Calculations on tetragonal PdAuIn2(1 1 0) (P4/mmm) (7.0 Å thick film) with HSE06 yield a computed energy band gap of 0.00 eV. With vdW-DF2, we obtain for the (110) surface of half-Heusler MgPdSb (F-43m) (6.6 Å film) a computed energy band gap of 0.00 eV. With r2SCAN, we obtain for tetragonal BaIn3Bi (I4mm) a computed energy band gap of 0.00 eV. With evGW0@r2SCAN, we obtain for HgTlInPbBr4 (Cm) a computed energy band gap of 2.57 eV. Calculations on cubic PdTl2F6(1 1 0) (Fm-3m) (9.0 Å thick film) with HSE03 yield a computed energy band gap of 3.50 eV. With HSEsol, we obtain for K2NiF4-type Ca2SiO4(1 0 0) (3.6 Å thick film) a computed energy band gap of 4.22 eV. Calculations on cubic ZrFe2Sn (Fm-3m) with B1WC yield a computed energy band gap of 1.40 eV. With PBEsol, we obtain for monoclinic YSc2Te4 (C2/m) a computed energy band gap of 0.00 eV. With PBEsol, we obtain for rhombohedral Ga3Al2P2Sb3(11-20) (R3m) (8.3 Å thick film) a computed energy band gap of 0.73 eV. Calculations on the (100) surface of NbPt2 (Immm) (4.2 Å film) with HSE03+SOC yield a computed energy band gap of 0.00 eV. Calculations on a (010)-oriented film of InPd4Sb3 (slab thickness of about 11 Å, indexed in the ordered cell, Sb atoms nearest the surface replaced with Bi) with HISS+SOC yield a computed energy band gap of 0.00 eV. With r2SCAN, we obtain for a (110)-oriented film of MgHfZrAg (approximately 9 Å thick, with Zn on the outermost Ag sites) a computed energy band gap of 0.00 eV. Calculations on trigonal Mg2SeTe (P3m1) with revTPSS yield a computed energy band gap of 2.06 eV. With HSE06, we obtain for the (100) surface of Mn2AlSi (I4/mmm) (3.7 Å film) a computed energy band gap of 0.00 eV. Measurements on bulk CdSe (P63mc) find a band gap of 1.7 eV (bulk). With HISS, we obtain for the (100) surface of CdSe (Pmmn) (10.8 Å film) a computed energy band gap of 2.51 eV. Calculations on monoclinic NaHClBr(0 1 0) (Cm) (8.8 Å thick film) with HSE06 yield a computed energy band gap of 5.54 eV. Calculations on monoclinic SnGe5 (P2_1/m) with rev-vdW-DF2 yield a computed energy band gap of 0.00 eV. Calculations on the (110) surface of TiRh2Al3 (P4/mmm) (4.2 Å film) with HSE06 yield a computed energy band gap of 0.00 eV. With LDA, we obtain for tetragonal ZrTi3N4(1 0 0) (I4/mmm) (4.3 Å thick film) a computed energy band gap of 0.00 eV. In the lab, bulk Sn (α (gray tin)) shows a band gap of 0.0 eV. With HSE06, we obtain for the (101) surface of bct Sn (I4/mmm) (12.8 Å film) a computed energy band gap of 0.00 eV. With r2SCAN+SOC, we obtain for tetragonal CsClF(1 1 0) (I4/mmm) (6.0 Å thick film) a computed energy band gap of 3.72 eV. With HSE06, we obtain for hexagonal YbHg2(11-20) (P6/mmm) (9.7 Å thick film) a computed energy band gap of 0.00 eV. With HSE06, we obtain for a (100)-oriented film of HfNbAg (approximately 8 Å thick, with Cu on the outermost Ag sites) a computed energy band gap of 0.00 eV. With r2SCAN, we obtain for a (10-11)-oriented film of MgSnP (approximately 8 Å thick, indexed in the unit cell of the ordered structure) a computed energy band gap of 0.00 eV. With LDA, we obtain for trigonal AlGaN2 (P3m1) a computed energy band gap of 2.91 eV. Calculations on cubic TiV2Ir(1 1 0) (F-43m) (8.5 Å thick film) with MS-B86bl yield a computed energy band gap of 0.00 eV. Calculations on tetragonal SrHN(1 0 0) (I4mm) (9.4 Å thick film) with optB88-vdW yield a computed energy band gap of 0.19 eV. Measurements on ZnTiO3 (R-3) find a band gap of 3.1 eV. Calculations on LiNbO3-type ZnTiO3 with r2SCAN yield a computed energy band gap of 3.23 eV. With r2SCAN, we obtain for monoclinic KZrO3 (C2/m) (remark: doubtful: two programs disagree under PBEsol) a computed energy band gap of 3.76 eV. Calculations on the (001) surface of GdLuO3 (Pnma) (8.4 Å film) with HISS yield a computed energy band gap of 5.10 eV. Calculations on monoclinic IrNi5(0 1 0) (Cm) (7.6 Å thick film) with r2SCAN yield a computed energy band gap of 0.00 eV. With HISS+SOC, we obtain for tetragonal SrPbSe2(1 1 0) (P4/mmm) (9.2 Å thick film) a computed energy band gap of 0.67 eV.